Ba2Cu2AlF12 (P-1) was studied in DFT-r2SCAN, where its elastic constant C11 equals 103 GPa, its elastic constant C12 equals 52.8 GPa, its elastic constant C13 equals 46.5 GPa, its elastic constant C22 equals 120 GPa, its elastic constant C23 equals 51.7 GPa and its elastic constant C33 equals 81.4 GPa.

intermetallic Zr3Fe8Ir (R3m, rhombohedral) was studied in DFT-r2SCAN, where its elastic constant C11 equals 279 GPa, its elastic constant C12 equals 105 GPa, its elastic constant C13 equals 92.8 GPa, its elastic constant C33 equals 284 GPa, its elastic constant C44 equals 81.4 GPa and its elastic constant C14 equals -10.0 GPa.

Co2Zr4AsP (Pm, monoclinic) was studied in DFT-r2SCAN, where its elastic constant C44 equals 102 GPa, its elastic constant C55 equals 79.9 GPa, its elastic constant C66 equals 98.9 GPa, its elastic constant C15 equals -8.6 GPa, its elastic constant C25 equals 3.8 GPa and its elastic constant C35 equals -13.2 GPa.

Within r²SCAN+U, CaMn(BO3)2 (R-3) is found to have an elastic constant C11 of 320 GPa, an elastic constant C12 of 88.7 GPa, an elastic constant C13 of 83.1 GPa, an elastic constant C33 of 155 GPa, an elastic constant C44 of 52.1 GPa and an elastic constant C14 of 22.9 GPa.

Ca2Cr3O8 (calcium chromium oxide) (P-1, triclinic) was studied in r²SCAN+U, where its elastic constant C11 equals 268 GPa, its elastic constant C12 equals 114 GPa, its elastic constant C13 equals 84.4 GPa, its elastic constant C22 equals 253 GPa, its elastic constant C23 equals 78.9 GPa and its elastic constant C33 equals 221 GPa.

Within r²SCAN+U, NiSnS2O8 (C2/m, monoclinic) is found to have an elastic constant C44 of 44.5 GPa, an elastic constant C55 of 27.2 GPa, an elastic constant C66 of 32.0 GPa, an elastic constant C15 of -15.8 GPa, an elastic constant C25 of -10.9 GPa and an elastic constant C35 of -8.7 GPa.

Within r²SCAN+rVV10, Cs2CoS2 (cesium cobalt sulfide) (Ibam, orthorhombic) is found to have an elastic constant C44 of 0.9 GPa, an elastic constant C55 of 16.4 GPa and an elastic constant C66 of 2.4 GPa.

Within DFT-r2SCAN, intermetallic Sr4Ca3Zn2 (C2/m, monoclinic) is found to have an elastic constant C46 of -3.1 GPa.

Within DFT-r2SCAN, LaY4Sc (C2/m) is found to have an elastic constant C11 of 62.0 GPa, an elastic constant C12 of 29.2 GPa, an elastic constant C13 of 17.7 GPa, an elastic constant C22 of 47.9 GPa, an elastic constant C23 of 29.6 GPa and an elastic constant C33 of 60.3 GPa.

PdTi6S12 (C2/m) was studied in DFT-r2SCAN, where its elastic constant C44 equals 52.8 GPa, its elastic constant C55 equals 34.1 GPa, its elastic constant C66 equals 21.0 GPa, its elastic constant C15 equals -6.5 GPa, its elastic constant C25 equals -3.4 GPa and its elastic constant C35 equals -33.0 GPa.

Within r²SCAN+rVV10, Al2TeSe2 (I4_1md, tetragonal) is found to have an elastic constant C11 of 65.3 GPa, an elastic constant C12 of 12.1 GPa, an elastic constant C13 of 13.6 GPa, an elastic constant C33 of 47.9 GPa, an elastic constant C44 of 21.9 GPa and an elastic constant C66 of 13.5 GPa.

intermetallic Ni3Cu2Zn4 (C2/m, monoclinic) was studied in DFT-r2SCAN, where its elastic constant C11 equals 237 GPa, its elastic constant C12 equals 144 GPa, its elastic constant C13 equals 91.6 GPa, its elastic constant C22 equals 208 GPa, its elastic constant C23 equals 126 GPa and its elastic constant C33 equals 258 GPa.

Within r²SCAN+rVV10, C2H6N6O2 (Cc, monoclinic) is found to have an elastic constant C44 of 20.7 GPa, an elastic constant C55 of 10.0 GPa, an elastic constant C66 of 9.4 GPa, an elastic constant C15 of 0.1 GPa, an elastic constant C25 of 9.0 GPa and an elastic constant C35 of 12.0 GPa.

UPb2TeO8 (P2_1/c, monoclinic) was studied in DFT-r2SCAN, where its elastic constant C46 equals 2.5 GPa.

BaThBr6 (barium thorium bromide) (Pmma, orthorhombic) was studied in r²SCAN+rVV10, where its elastic constant C44 equals 7.7 GPa, its elastic constant C55 equals 5.5 GPa and its elastic constant C66 equals 25.0 GPa.

Within DFT-r2SCAN, Ba2CuF6 (barium copper fluoride) (I4/mmm, tetragonal) is found to have an elastic constant C11 of 113 GPa, an elastic constant C12 of 50.8 GPa, an elastic constant C13 of 50.0 GPa, an elastic constant C33 of 87.3 GPa, an elastic constant C44 of 33.7 GPa and an elastic constant C66 of 22.1 GPa.